Computed values

| Crystal | Symmetry | Case | Theory | Volume per atom [Å³/atom] |
|---|---|---|---|---|
| IrRuO4 | Pmn21 | - | SevenNet-0 (machine-learned potential) | 10.9 |
| Gd2C | R-3m | - | r2SCAN | 23.6 |
| PtCr | P4/mmm | -2% [001] uniaxial strain | PBEsol | 13.3 |
| Cs5HF4 | C2/m | - | PET-MAD-S 1.6 (machine-learned potential) | 27.9 |
| L12 TiAl3 | Pm-3m | -1.5% biaxial strain in the (001) plane | r2SCAN | 15.1 |
| YAgTe2 | I-42d | - | HSE06 | 37.4 |
| In2TeSe | P3m1 | P3m1 order with 0% unlike pairs | HSE06+D3 | 33.1 |
| GaZr4Si | I422 | pressurized to 3 GPa | optPBE-vdW | 19.6 |